{"compound": "Sr-Sn compound Sr5Sn3", "space_group": "I4/mcm, no. 140", "system": "(112) slab, terminated by half a plane of Sr, with Sr beneath", "method": "r2SCAN", "mean of the two principal surface stresses (tension positive) [N/m]": 0.5}
{"compound": "CuCdAlS3 (copper cadmium aluminum sulfide)", "space_group": "Cm, no. 8", "method": "r2SCAN", "theoretical bandgap energy [eV]": 1.08}
{"compound": "monoclinic ZrO2", "system": "migration of the La_Zr–V_Zr pair, -5 charge state", "method": "r2SCAN", "E_mig along [0 0 1] [eV]": 2.77, "energy of the highest saddle point for an impurity jump [eV]": 2.70, "activation barrier for migration along the (1 0 0) plane (upper bound) [eV]": 3.43, "upper limit of the migration energy for three-dimensional diffusion [eV]": 4.28}
{"compound": "CrBr2 (chromium bromide)", "space_group": "C2/m, no. 12", "system": "(001) slab, Br-terminated, with Cr beneath", "method": "r2SCAN+U+rVV10", "outward displacement of the outermost Br atoms relative to the slab centre [Å]": 0.02}
{"compound": "InAlS3 (indium aluminum sulfide)", "space_group": "Cmc21, no. 36", "method": "HSE06", "theoretical monolayer energy gap [eV]": 3.13}
{"compound": "Y4Hf3O12", "space_group": "P-1", "system": "O vacancy, site 2i at 0.33 0.42 0.53", "method": "DD-RSH-CAM", "remark": "further charges may be stable", "ε(+1/+2) − Ev [eV]": 4.78, "Ec − ε(+1/+2) [eV]": 2.59, "ε(0/+1) − Ev [eV]": 5.11, "Ec − ε(0/+1) [eV]": 2.26}
{"compound": "NiPtIrO6", "space_group": "P-31c", "system": "(10-12) surface, ending in half a plane of O over 2 O, half a plane of O and PtIr", "method": "r2SCAN", "workfunction [eV]": 6.74}
{"compound": "θ-Al2O3", "system": "migration of the H interstitial, +1 charge state", "method": "r2SCAN", "E_mig along [0 1 0] [eV]": 0.32, "activation barrier for migration along the (2 0 -1) plane (upper bound) [eV]": 1.35, "upper limit of the migration energy for three-dimensional diffusion [eV]": 1.38}